Simulation summary

| Crystal | Symmetry | Theory | Remark | Result |
|---|---|---|---|---|
| Ta2P3 | #187 | PET-MAD-S 1.6 (machine-learned potential) | - | incompressibility 147 GPa |
| BeCdO2 | I-42d | r²SCAN | - | volume per atom 10.4 Å^3/atom |
| Pd2CuAl4 | P4/mmm | OFR2 | doubtful: it includes the strain energy of another functional's geometry | heat of formation -0.58 eV per atom |
| TiSiC2 | R3m | HISS | doubtful | effective mass of electrons 0.81 mₑ |